| formula | case | method | remark | Gibbs free energy of association of the separated reactants into the reactant complex at 25 °C [kJ mol⁻¹] | free energy of the Si–O bond-forming transition state TS1 relative to the isolated reactants at 25 °C [kJ mol⁻¹] | Gibbs free energy of the first intermediate (adduct) relative to the separated reactants at 25 °C [kJ mol⁻¹] | Gibbs energy ΔG of transition state 2 (transfer of hydrogen) relative to the infinitely separated reactants at 25 °C [kJ mol⁻¹] | Gibbs free energy of the second intermediate (adduct) relative to the separated reactants at 25 °C [kJ mol⁻¹] | free energy of adduct intermediate IM3 with respect to the isolated reactants at 25 °C [kJ mol⁻¹] |
|---|---|---|---|---|---|---|---|---|---|
| H2SO4-mediated Si–O bond hydrolysis in Si(OH)2F–OSiH3 (SiO2 cluster model) in water | 3 extra explicit H2O, [preassociated etchant] = 1 M, associative mechanism | r2SCAN-D4/SMD//B3LYP-D4 | this method missed its lab check | 15.2 | 52.3 | 38.2 | 50.2 | 52.9 | 55.4 |